An O atom (bonded to 4 Zn; 3.96 Å from the defect) at interstitial H (charge -1; as H on metal; nearest metals Zn at 1.7 Å, Zn at 1.8 Å, Zn at 2.8 Å, Zn at 3.3 Å and Zn at 3.4 Å) in amorphous gallium zinc oxide with an atomic Ga:Zn ratio of 1:5 was studied in r2SCAN meta-GGA (remark: not checked against measurements; a learned potential made the glass; usually not the lowest form at this charge; without the cell's charged background, about 0.2 eV higher per unit of positive charge; with the core hole its sign may differ), where its initial-state O 1s core-level shift (CLS) from the mean O binding energy in the defect-free film equals -0.21 eV and its change in the atom's initial-state O 1s binding energy on introducing the defect equals -0.25 eV.

An O atom (neighbours In at 2.13 Å (which has 5 O), In at 2.29 Å (5 O), In at 2.32 Å (6 O), In at 2.33 Å (5 O); 2.4 Å from the defect) at an O vacancy (charge 0; the missing O was bonded to 3 In; nearest metals In at 1.9 Å, In at 1.9 Å, In at 2.5 Å, In at 3.0 Å and Ga at 3.4 Å) in amorphous 3:2:1 indium-gallium-zinc oxide was studied in r2SCAN meta-GGA (remark: not checked against measurements; a learned potential made the glass; with the core hole its sign may differ), where its initial-state O 1s core-level shift (CLS) from the mean O binding energy in the defect-free film equals 0.40 eV and its change in the atom's initial-state O 1s binding energy on introducing the defect equals 0.62 eV.

Within r2SCAN meta-GGA, an O atom (bonded to 2 In and 1 Ga; to 2 In and 2 Ga without the defect; 3.40 Å from the defect) at interstitial H (charge -1; as a hydroxyl; nearest metals In at 2.8 Å, In at 2.9 Å, Ga at 2.9 Å, In at 3.0 Å and In at 3.1 Å) in amorphous indium gallium oxide with an atomic In:Ga ratio of 2:1 (remark: not checked against measurements; a learned potential made the glass; metals trap two of the electrons, and in HSE06 such forms are almost never as stable as charge +1; includes a lasting rearrangement of the glass; without the cell's charged background, about 0.2 eV higher per unit of positive charge; with the core hole its sign may differ) is found to have an initial-state O 1s core-level shift (CLS) from the mean O binding energy in the defect-free film of -0.24 eV and a change in the atom's initial-state O 1s binding energy on introducing the defect of -0.45 eV.

Within r2SCAN meta-GGA, an O atom (bonded to 1 In and 3 Zn; 3.36 Å from the defect) at interstitial H (charge +1; as a hydroxyl; nearest metals Zn at 2.4 Å, Zn at 2.4 Å, Zn at 2.6 Å, In at 2.6 Å and In at 2.9 Å) in amorphous indium zinc oxide with an atomic In:Zn ratio of 1:3 (remark: not checked against measurements; a learned potential made the glass; without the cell's charged background, about 0.2 eV higher per unit of positive charge; with the core hole its sign may differ) is found to have an initial-state O 1s core-level shift (CLS) from the mean O binding energy in the defect-free film of 0.09 eV and a change in the atom's initial-state O 1s binding energy on introducing the defect of 0.05 eV.

An O atom (bonded to 1 Ga and 2 Zn; to 1 Ga and 3 Zn without the defect; 1.85 Å from the defect) at an O vacancy (charge +2; the missing O was bonded to 2 Ga and 2 Zn; nearest metals Zn at 2.1 Å, Ga at 2.5 Å, Ga at 2.6 Å, Ga at 2.6 Å and Zn at 2.7 Å) in amorphous Ga-Zn oxide (Ga:Zn = 1:2) was studied in r2SCAN meta-GGA (remark: not checked against measurements; a learned potential made the glass; without the cell's charged background, about 0.2 eV higher per unit of positive charge; with the core hole its sign may differ), where its initial-state O 1s core-level shift (CLS) from the mean O binding energy in the defect-free film equals -0.15 eV and its change in the atom's initial-state O 1s binding energy on introducing the defect equals 0.14 eV.

Within r2SCAN meta-GGA, an O atom (bonded to 1 In and 3 Zn; 2.82 Å from the defect) at an O vacancy (charge +2; the missing O was bonded to 2 In and 2 Zn; nearest metals Zn at 2.2 Å, Zn at 2.7 Å, In at 2.8 Å, In at 3.0 Å and Zn at 3.1 Å) in amorphous indium zinc oxide with an atomic In:Zn ratio of 1:2 (remark: not checked against measurements; a learned potential made the glass; without the cell's charged background, about 0.2 eV higher per unit of positive charge; with the core hole its sign may differ) is found to have an initial-state O 1s core-level shift (CLS) from the mean O binding energy in the defect-free film of 0.29 eV and a change in the atom's initial-state O 1s binding energy on introducing the defect of 0.31 eV.

An O atom (bonded to 1 In and 3 Ga; 2.69 Å from the defect) at interstitial H (charge -1; as a hydroxyl; nearest metals Ga at 2.5 Å, Ga at 2.5 Å, Ga at 2.5 Å, Ga at 2.6 Å and In at 2.8 Å) in amorphous indium gallium oxide with an atomic In:Ga ratio of 1:2 was studied in r2SCAN meta-GGA (remark: not checked against measurements; a learned potential made the glass; metals trap two of the electrons, and in HSE06 such forms are almost never as stable as charge +1; includes a lasting rearrangement of the glass; without the cell's charged background, about 0.2 eV higher per unit of positive charge; with the core hole its sign may differ), where its initial-state O 1s core-level shift (CLS) from the mean O binding energy in the defect-free film equals 1.07 eV and its change in the atom's initial-state O 1s binding energy on introducing the defect equals 0.02 eV.

An O atom (bonded to 3 In; 3.32 Å from the defect) at interstitial H (charge -1; as H on metal; nearest metals In at 1.9 Å, In at 1.9 Å, In at 2.8 Å, Ga at 3.0 Å and Ga at 3.1 Å) in amorphous 2:3:1 indium-gallium-zinc oxide was studied in r2SCAN meta-GGA (remark: not checked against measurements; a learned potential made the glass; usually not the lowest form at this charge; includes a lasting rearrangement of the glass; without the cell's charged background, about 0.2 eV higher per unit of positive charge; with the core hole its sign may differ), where its initial-state O 1s core-level shift (CLS) from the mean O binding energy in the defect-free film equals -0.63 eV and its change in the atom's initial-state O 1s binding energy on introducing the defect equals -0.01 eV.